Computed values

The reaction O-H* + Hf(OiPr)4 → O-Hf(OiPr)3* + iPrOH (Hf(OiPr)4 = tetraisopropoxohafnium) at a full inhibitor layer of aniline (bound by aniline + OH* → C6H6N* + H2O; 4.2 per nm²), less one molecule per cell, on amorphous HfO2 surface bearing 6.7 OH groups per nm² (surface cell area 1.19 nm²) was studied in r2SCAN+rVV10 (remark: not checked against measurements; a surface atom is drawn up, over an unknown barrier; one patch of a glass that a learned potential made), where its ΔE, separated reactants → adsorbed products equals -0.52 eV and its overall reaction energy, separated reactants to separated products equals 0.28 eV. The reaction Mo(CO)6 → Mo(CO)5* + CO* at a full inhibitor layer of butanethiol (bound by BuSH → C4H9S* + ½ H2; 5.6 per nm²) on pristine TiN(100) (surface cell area 1.78 nm²) was studied in rev-vdW-DF2//r2SCAN+rVV10 (remark: not checked against measurements; from a constrained structure, not a true saddle; the reference layer relaxed to a lower form), where its transition-state energy relative to the separated reactants equals 5.16 eV and its inhibitor-induced shift in transition-state energy (inhibited minus uninhibited surface, each at its best site) equals 5.73 eV. Within transition-state theory on r2SCAN+rVV10, the reaction Hf(NMe2)4 → Hf(NMe2)3* + NMe2* (Hf(NMe2)4 = tetrakis(dimethylamido)hafnium) at a full inhibitor layer of (dimethylamino)dimethyl(octyl)silane (bound by SiMe2(nOct)(NMe2) → SiC12H28N* + ½ H2; 1.9 per nm²), less one molecule per cell, on bare Ru(0001) slab (in-plane cell area 1.57 nm², pressure of the gas 10 Pa) (remark: not checked against measurements; the product can fall back, so it assumes a further step that takes 1 s; the reference layer relaxed to a lower form; with estimated vibrations) is found to have a log10(r_net / s⁻¹) per site at 150 °C, competing reactions neglected of -18.1, a log10(r_net / s⁻¹) per site at 250 °C, competing reactions neglected of -18.5 and a log10(r_net / s⁻¹) per site at 350 °C, competing reactions neglected of -18.7. The reaction O-H* + Mo(MeCp)(CO)2(NO) → O-Mo(CO)2(NO)* + MeCpH (Mo(MeCp)(CO)2(NO) = dicarbonyl(methylcyclopentadienyl)(nitrosyl)molybdenum) at a full inhibitor layer of (dimethylamino)trimethylsilane (bound by SiMe3(NMe2) + H* → SiC3H9* + C2H7N; 2.8 per nm²), less one molecule per cell, on amorphous SiO2 surface bearing 4.1 OH groups per nm² (in-plane cell area 1.45 nm², pressure of the gas 10 Pa) was studied in transition-state theory on r2SCAN+rVV10 (remark: not checked against measurements; from a constrained structure, not a true saddle; one patch of a glass that a learned potential made; the slab has a lower form; with estimated vibrations), where its Arrhenius activation energy Ea with the adsorbed state as initial state, T = 250 °C equals 1.17 eV, its log10 of the pre-exponential factor for the reaction from the adsorbed state in s⁻¹ at 250 °C equals 12.8, its log10 of the rate constant from the adsorbed state in s⁻¹ at 250 °C equals 1.5 and its decadic logarithm of the reaction probability per incident molecule at 250 °C equals -10.6. W(CO)6 adsorbed on a full inhibitor layer of aniline (bound by aniline → C6H6N* + ½ H2; 2.7 per nm²), less one molecule per cell, on bare W(110) slab (surface cell area 1.48 nm²) was studied in transition-state theory on optB88-vdW//r2SCAN+rVV10 (remark: not checked against measurements; with estimated vibrations), where its log10 k_des (k_des in s⁻¹) for desorption of the intact molecule at 150 °C equals 11.6.